| crystal | symmetry | case | method | remark | result |
|---|---|---|---|---|---|
| CdSnO3 | P21/m | - | r2SCAN meta-GGA | doubtful | hole mass (harmonic mean over directions) 1.010 m_e |
| WSTe | Pm, #6 | free-standing 2D crystal, thickness 1 layer | optB88-vdW | - | hole mass (harmonic mean over directions) 0.443 m_e |
| V₂Ti₂O₇ | P1̄, #2 | - | SCAN+rVV10 | - | hole mass (harmonic mean over directions) 2.165 m_e; largest spin moment on one atom 1.894 μB |
| RbAuS₂ | P4/mbm, #127 | - | rev-vdW-DF2 | doubtful | hole mass (harmonic mean over directions) 0.958 m_e |
| α-V₂O₅ | - | - | r²SCAN+rVV10 | doubtful: it relaxed to a cell whose proportions differ from the given one's by over 8% | hole mass (harmonic mean over directions) 2.358 m_e |
| NaRaIrH₆ | F4̄3m, #216 | - | HSE06 hybrid DFT | doubtful | hole mass (harmonic mean over directions) 5.216 m_e |
| Ga₂Al₂B₂As₅P | C2, #5 | - | r2SCAN meta-GGA | - | hole mass (harmonic mean over directions) 0.220 m_e; energy of mixing from GaAlBP3 and GaAlBAs3 in the Imm2 structure 8.232 meV/atom |
| KGaS₂ | Pna2₁, #33 | - | DFT (PBEsol) | - | hole mass (harmonic mean over directions) 1.025 m_e |